Calculations on rhombohedral Li3AgCl4 (space group R3m) (-1% isotropic strain within the (0001) plane) with GW (G₀W₀@HSE06) yield a computed energy gap of 5.5 eV.

Calculations on rhombohedral ZnAlPS (space group R3m) ((10-10) plane strained biaxially by +2%, remaining dimensions unchanged) with HSE06 yield a computed direct band gap of 2.892 eV.